First-principles data

We ran LAK on CsNa₂P [No. 187] and found that its formation energy is -0.3 eV/atom.
When RbFeTe₂O₈ [No. 12] is calculated with r2SCAN+U, the largest atomic moment is 3.97 μB, the magnetisation is 0.00 T and the lead of parallel spins over the best other order is -12 meV per magnetic atom.